First-principles data

Bi4Se2S (space group R-3m), at 3 GPa
functional: r²SCAN+D3(BJ)
average DOS within approximately ±0.2 eV of the Fermi level: 0.077 states/eV per atom

Co2Ag3 (space group R-3m)
functional: PET-OMat-S (machine-learned potential)
E_f: 0.4 eV per atom

tetragonal Co₃RuPd₄Si₄ (space group I4̄2m)
functional: AM05
average DOS within approximately ±0.4 eV of the Fermi level: 0.889 states/eV per atom
electron spin polarization in an energy window around EF: -30.40 %
maximum local spin moment: 0.684 μ_B

Pb2FeNbO6 (space group Fm-3m)
functional: PET-OMat-S (machine-learned potential)
remark: not the ground state
mean atomic volume: 13 A^3/atom

orthorhombic Cs₂RbKH₄ (space group Cmmm)
functional: OFR2
formation energy referenced to the Cmmm phases of Rb₃KH₄ and Cs₃KH₄: 13.49 meV atom⁻¹

monoclinic Ge₄Sn (space group C2/m)
functional: LDA
average DOS within approximately ±0.2 eV of the Fermi level: 0.020 states/eV per atom

monoclinic SrAlSiP₃ (space group P2₁)
functional: PBEsol
CBM effective mass: 0.62 m_e

tetragonal SrRhGeSi₂ (space group I4mm)
functional: HSE06
E_f: -0.7 eV per atom

LaCoAl5 (space group P4/mmm)
functional: PBEsol
mass density: 4.346 g/cm³
mean nearest-neighbour distance: 2.634 Å
unit-cell edge length a: 4.253 Å
unit-cell parameter c: 7.027 Å
average first-shell bond length around the Al site: 2.784 Å

Ag2HgSiSe4 (space group Pmn21)
functional: r²SCAN
mean atomic volume: 26 A^3/atom

calcium acetylide-III
functional: evGW0@PBEsol
computed bandgap: 4.3 eV

tetragonal BaCu₂GaS₄ (space group I4̄2m)
functional: HSE12+SOC
computed bandgap: 0.0 eV

orthorhombic Ta₃W₆Ti₂Nb (space group Immm)
functional: PBEsol
average DOS within approximately ±0.4 eV of the Fermi level: 0.942 states/eV per atom
VRH shear modulus G: 70.55 GPa
modulus of elasticity (Hill average): 192.8 GPa
Poisson's ratio (Hill): 0.367
aggregate compressional wave velocity VP: 4.623 km s⁻¹
isotropic aggregate VS: 2.122 km s⁻¹

tetragonal La₂Rh₄NiPtB₂ (space group I4/mmm)
functional: HSE06
average DOS within approximately ±0.2 eV of the Fermi level: 0.094 states/eV per atom
VRH shear modulus G: 64.39 GPa
modulus of elasticity (Hill average): 172.3 GPa
elastic tensor component C11: 282.6 GPa
elastic tensor component C12: 138.9 GPa
elastic tensor component C13: 112.5 GPa

YNiSi (space group P-6m2), on the lattice of YAuSi
functional: PBEsol+DMFT
maximum long-time d-shell magnetic moment in the paramagnetic phase: 0.067 μ_B
largest instantaneous d-shell magnetic moment: 1.005 μ_B
quasiparticle mass enhancement 1/Z: 1.166

trigonal CsMgSbCl₆ (space group P312)
functional: DD-RSH-CAM
computed direct band gap: 5.989 eV

orthorhombic YPt₂Pd (space group Cmmm)
functional: r²SCAN
mean atomic volume: 17 A^3/atom

Rb3KI4 (space group Cmmm), -3% biaxial strain in the (001) plane
functional: PBEsol
remark: without LO-TO splitting
highest phonon wavenumber at q = 0 (without LO–TO splitting): 118 1/cm

trigonal NaCaLaBr₆ (space group P3)
functional: r²SCAN
unit-cell edge length a: 8.019 Å
unit-cell parameter c: 4.573 Å
mass density: 4.443 g/cm³
mean nearest-neighbour distance: 3.058 Å
smallest first-neighbour distance of calcium: 3.112 Å
maximum distance from Ca to its first-shell neighbors: 3.185 Å

trigonal Nb₃Ge₂Sn (space group P3m1)
functional: LDA
average DOS within approximately ±0.4 eV of the Fermi level: 0.865 states/eV per atom

orthorhombic Y₂AsSe (space group Pmmn)
functional: LDA
average DOS within approximately ±0.2 eV of the Fermi level: 0.279 states/eV per atom

orthorhombic magnesium thiogallate (MgGa₂S₄) (space group Cmcm)
functional: r²SCAN
mass density: 3.921 g/cm³
mean nearest-neighbour distance: 2.415 Å
unit-cell edge length a: 3.579 Å
lattice parameter b: 11.79 Å
unit-cell parameter c: 11.72 Å
average first-shell bond length around the S site: 2.545 Å

Sr2Y (space group I4/mmm)
functional: HSE06
remark: doubtful: the average over energy may be far from the value at the Fermi level itself, and can even change the other way
average DOS within approximately ±0.2 eV of the Fermi level: 1.370 states/eV per atom

rhombohedral ScInN₂ (space group R3̄m), biaxially strained by -0.75% in the (0001) plane
functional: PBEsol
perpendicular strain ε⊥ along the (0001) normal: 0.402 %